DFT results

compound	symmetry	case	functional	remark	E_f [eV]
AuY4AsSe2	P2/m	neutral vacancy on the Au sublattice, 32 atoms per supercell, pure elements as reference	PET-OMat-S (machine-learned potential)	-	1.75
Mo5Ta3	Im-3m	neutral vacancy on the Mo sublattice (next to 8 Mo), 32-site supercell, μ_Mo at the Mo-rich limit	GGA-PBEsol	-	4.61
AgNi2Te3	P-3m1	neutral vacancy on the Ag sublattice, 36 atoms per supercell, pure elements as reference	TM	doubtful: it includes the strain energy of another functional's geometry	0.46
Al2NbZr3C2	P3m1	neutral Zr antisite on the Nb site, 32 atoms per supercell, pure elements as reference	mBEEF	doubtful: it includes the strain energy of another functional's geometry	-0.55
Ga8Ru3Y3	C2/m	neutral vacancy on the Y sublattice (12-fold site), 28 atoms per supercell, pure elements as reference	r²SCAN	-	4.25
As2OS2	P1	neutral vacancy on the As sublattice (site 4 of 4), 30 atoms per supercell, pure elements as reference	DFT-LDA	doubtful: it includes the strain energy of another functional's geometry	1.47
Rh6Sc2B	Fm-3m	neutral Sc antisite on the Rh site, 36 atoms per supercell, pure elements as reference	PET-OMAD-S (machine-learned potential)	-	-0.25
MgScNb2N4	P2/m	neutral Sc-on-Mg antisite, 32-atom cell, from the pure elements	vdW-DF-C09	doubtful: it includes the strain energy of another functional's geometry	-2.41
AlZn3Cu4Ca2	P-4m2	neutral Al antisite on the Cu site (site 3 of 3), 30 atoms per supercell, pure elements as reference	PET-OMat-S (machine-learned potential)	-	0.08
In6GaSb7	P1	neutral Li interstitial, 28-atom cell, from the pure elements	optB88-vdW	doubtful: it includes the strain energy of another functional's geometry	-0.30
ordered In0.375Ga0.625P0.875As0.125	Cm	neutral vacancy on the In sublattice (site 2 of 3), 32 atoms per supercell, pure elements as reference	optB88-vdW	doubtful: it includes the strain energy of another functional's geometry	3.32
IrTi3O	I4/mcm	neutral vacancy on the Ti sublattice (14-fold site), 30 atoms per supercell, pure elements as reference	r²SCAN	-	1.99
Zr5P2Se4	C2/m	neutral P interstitial, 33 atoms per supercell, pure elements as reference	rVV10	-	1.92
GaRaAs	P3m1	neutral As antisite on the Ga site, 27 atoms per supercell, pure elements as reference	MS-PBEl	doubtful: it includes the strain energy of another functional's geometry	-0.06
SnHfS3Te	Cm	neutral vacancy on the Hf sublattice (4-fold site), 24 atoms per supercell, pure elements as reference	rVV10	-	4.95
RbSbTe2	R-3m	neutral F interstitial, 28-atom cell, from the pure elements	AM05	doubtful: it includes the strain energy of another functional's geometry	-2.50
AlRhIrMg	F-43m	neutral Ir antisite on the Rh site, 32 atoms per supercell, pure elements as reference	HSE	doubtful: it includes the strain energy of another functional's geometry	0.43
NbFrOBr4	C2	neutral vacancy on the Br sublattice (site 1 of 2), 35 atoms per supercell, pure elements as reference	HSE	doubtful: it includes the strain energy of another functional's geometry	1.89
NbZr4N5	R-3m	neutral vacancy on the Zr sublattice (site 1 of 2), 30 atoms per supercell, pure elements as reference	r2SCAN+SOC	doubtful: it includes the strain energy of another functional's geometry	2.46
ordered Mg0.5Hg0.5Te	P-4m2	neutral vacancy on the Mg sublattice, 32 atoms per supercell, pure elements as reference	PBEsol+D3	doubtful	2.96
ordered Cd0.25Zn0.75S	R3m	neutral vacancy on the Zn sublattice (site 1 of 3), 32 atoms per supercell, pure elements as reference	r2SCAN+D3(BJ)-ATM	doubtful	4.50
ZrTi2PdO	I4/mcm	neutral Zr-on-Ti antisite, 30-atom cell, from the pure elements	r²SCAN	-	0.40
HfBa2Se4	P2_1/m	neutral vacancy on the Hf sublattice, 28 atoms per supercell, pure elements as reference	optB88-vdW	doubtful: it includes the strain energy of another functional's geometry	5.88
ordered HfS1.25Se0.5Te0.25	Cm	neutral vacancy on the Hf sublattice (next to 3 S, 1 Se and 2 Te), 24 atoms per supercell, pure elements as reference	MACE-MPA-0 (machine-learned potential)	doubtful: it includes the strain energy of another functional's geometry	4.61